At the r2SCAN+rVV10//rev-vdW-DF2 level, the reaction Ru(chd)(CO)3* + O* → Ru(CO)3* + cyclo[CH(O)CH2CH2CHCHCH]* on Ru(0001) (chd: 1,3-cyclohexadiene) (remark: this method puts whole depositions too far uphill) shows a surface reaction energy ΔE, each adsorbate in its own cell of 0.35 eV. According to rev-vdW-DF2//r2SCAN+rVV10, the reaction [C2H5O]* + Mo(NtBu)2(NMe2)2 → NMe2* + [C2H5O]Mo(NtBu)2(NMe2) (Mo(NtBu)2(NMe2)2 = bis(tert-butylimido)bis(dimethylamido)molybdenum) at a full inhibitor layer of ethanol (bound by EtOH → C2H5O* + ½ H2; 6.7 per nm²) on bare W(110) surface (1.48 nm² cell) (remark: not checked against measurements) has a ΔE_r for forming the adsorbed products from the non-interacting reactants of 0.37 eV. At the RPBE//rev-vdW-DF2 level, SiH₃OC(CH₃)(CHC(CH₃)(O))* → SiH₂OC(CH₃)(CHC(CH₃)(O))* + H* on Mo(110) (remark: not checked against measurements; a lower, chelated state may have been missed) shows a surface reaction energy ΔE, each adsorbate in its own cell of -0.27 eV. At the rev-vdW-DF2 level, the reaction Ta(Cp)* → Ta(cyclo[CCHCHCHCH])* + H* on N-terminated ε-TaN(10-11) (remark: this method puts whole depositions too far uphill) shows a surface reaction energy ΔE, each adsorbate in its own cell of -0.44 eV. At the rev-vdW-DF2//r2SCAN+rVV10 level, the etch step (*Ge)2(*SiF)GeF + F(g) → (*Ge)2GeF2 + *SiF• (F• breaking the Ge-Si dimer bond, from the Ge side) on Si₀.₅Ge₀.₅(100) 2×1 with a single F bonded to each dimer atom (1.22 nm² cell) (remark: not checked against measurements; one random arrangement of the alloy) shows a reaction energy referenced to the separated reactants of -3.38 eV. At the rev-vdW-DF2 level, the reaction Ir(acac)(CO)2* + O* → Ir(CO)2* + CH3C(O)2CHC(CH3)O* on Ir(211) (acac: acetylacetonate) (remark: this method puts whole depositions too far uphill) shows a surface reaction energy ΔE, each adsorbate in its own cell of 0.47 eV. According to optB88-vdW//rev-vdW-DF2, the dissociation of adsorbed RhCl(CO)₂ into adsorbed Rh(CO)₂ and Cl on Rh(111) (remark: this method puts whole depositions too far uphill) has a surface reaction energy ΔE, each adsorbate in its own cell of -0.15 eV. At the HSE06-D3(BJ)//r2SCAN+rVV10 level, the reaction O-H* + HfCp(OMe)3 → O-Hf(OMe)3* + CpH (HfCp(OMe)3 = (cyclopentadienyl)trimethoxohafnium) on methylated amorphous SiO₂ with 2.8 Si-CH₃/nm² and 1.4 OH/nm² (model of SiOCH) (1.45 nm² cell) (remark: not checked against measurements; one patch of a glass that a learned potential made; the slab may have a lower form) shows a ΔE_r for forming the adsorbed products from the non-interacting reactants of -0.65 eV, an energy of the separated products relative to the separated reactants of -0.36 eV, an energy of the separated products relative to the separated reactants, with surface annealing of -0.81 eV and an energy cost of desorbing the volatile by-product of 0.29 eV.